{"compound": "bare Cu(111)", "system": "reaction HfCl4 → HfCl3* + Cl* at a full inhibitor layer of isopropanol (bound by iPrOH → C3H7O* + ½ H2; 3.4 per nm²), 1.48 nm² cell", "method": "rev-vdW-DF2//r2SCAN+rVV10", "remark": "not checked against measurements; includes a rearrangement of the surface; the inhibitors move aside, over an unknown barrier", "reaction energy to the adsorbed products, relative to the separated reactants [eV]": -1.83}
{"compound": "pristine cubic TaN(100), distorted", "system": "reaction BuSH → SBu* + H* (by S-H scission, on the surface's metal atoms; BuSH = butanethiol), simulation cell cross-section 1.54 nm²", "method": "r2SCAN+rVV10", "remark": "not checked against measurements; a structure isn't fully relaxed; its electronic state is in doubt; the ideal slab's distortion is peculiar to this cell", "E(adsorbed products) − E(separated reactants), with the surface annealed [eV]": -2.78}
{"compound": "α-cristobalite SiO₂(101) slab terminated by single silanols at a coverage of 4.9 nm⁻²", "system": "reaction O-H* + HfCp(NMe2)3 → O-Hf(NMe2)3* + CpH (with further changes of bonds; HfCp(NMe2)3 = (cyclopentadienyl)tris(dimethylamido)hafnium), simulation cell cross-section 1.63 nm²", "method": "ωB97M-V//r2SCAN+rVV10", "remark": "not checked against measurements; other bonds change too; the gaseous product is hardly bound there", "reaction energy to the adsorbed products, relative to the separated reactants [eV]": -1.43}
{"compound": "H-terminated Si(110) (one H per top-layer Si atom)", "system": "reaction Si-H* + Ge2H6 → Si-GeH2(GeH3)* + H2, simulation cell cross-section 1.25 nm²", "method": "HSE06-D3(BJ)//r2SCAN+rVV10", "remark": "not checked against measurements", "reaction energy to the adsorbed products, relative to the separated reactants [eV]": -0.52, "overall reaction energy, separated reactants to separated products [eV]": -0.46, "byproduct desorption energy, E_des [eV]": 0.06}
{"compound": "amorphous HfO2 with 6.7 OH per nm²", "system": "reaction [C6H6N]* + GaCl3 → Cl* + [C6H6N]GaCl2 at a full inhibitor layer of aniline (bound by aniline + OH* → C6H6N* + H2O; 4.2 per nm²), less one molecule per cell,, 1.19 nm² cell", "method": "rev-vdW-DF2//r2SCAN+rVV10", "remark": "not checked against measurements; in the adsorbed product the ligand only bridges to the surface; one patch of a glass that a learned potential made", "reaction energy to the adsorbed products, relative to the separated reactants [eV]": -0.79}
{"compound": "TiN(111) ending in a complete oxygen layer at the would-be nitrogen sites, with every third O atom bonded to H", "system": "reaction O-H* + Zr(NMe2)4 → O-Zr(NMe2)3* + HNMe2 (with further changes of bonds; Zr(NMe2)4 = tetrakis(dimethylamido)zirconium), simulation cell cross-section 0.93 nm²", "method": "RPBE//r2SCAN+rVV10", "remark": "not checked against measurements; other bonds change too", "overall reaction energy, separated reactants to separated products [eV]": -1.33}
{"compound": "Si0.5Ge0.5(100)-(2×1), with one H on each dimer atom", "system": "reaction Si-H* + PH2(tBu) → Si-PH(tBu)* + H2 (PH2(tBu) = (tert-butyl)phosphine), 1.22 nm² cell", "method": "HSE06-D3(BJ)//r2SCAN+rVV10", "remark": "not checked against measurements; one random arrangement of the alloy", "overall reaction energy, separated reactants to separated products [eV]": -0.49}
{"compound": "bare ruthenium(0001)", "system": "reaction AlH3(NMe3) → AlH2(NMe3)* + H* (AlH3(NMe3) = trihydrido(trimethylamine)aluminium) at a full inhibitor layer of butanethiol (bound by BuSH → C4H9S* + ½ H2; 5.7 per nm²), simulation cell cross-section 1.57 nm²", "method": "rev-vdW-DF2//r2SCAN+rVV10", "remark": "not checked against measurements; other bonds change too; the inhibitors move aside, over an unknown barrier", "reaction energy to the adsorbed products, relative to the separated reactants [eV]": 0.12}